Within phonons alone in r²SCAN, at 300 K, Na2Sr2N in P-3m1, no. 164 (spin-orbit: if heavy) is found to have a phonon-limited resistivity at 300 K in r2SCAN, with any correction for spin-orbit coupling of 8.68 μΩ cm and a mean free path of electrons at 300 K in r2SCAN, with any correction for spin-orbit coupling of 27.6 nm.
Within the Boltzmann equation for a metal (on r²SCAN's electron-phonon coupling, with PBEsol's spin-orbit correction), Pt4AsTe2 in R3m, no. 160 (spin-orbit: if heavy) is found to have a phonon-limited resistivity at 300 K in r2SCAN, with any correction for spin-orbit coupling of 28.32 μΩ cm, a phonon-limited resistivity at 300 K along the best direction of 19.48 μΩ cm, a ratio of the highest to the lowest resistivity by direction of 15.74, a mean free path of electrons at 300 K in r2SCAN, with any correction for spin-orbit coupling of 6.2 nm, a Drude lifetime of the electrons at 300 K in r2SCAN, with any correction for spin-orbit coupling of 10.2 fs and a resistivity at 300 K of a square wire 8 nm wide in r2SCAN, with any correction for spin-orbit coupling of 29.8 μΩ cm.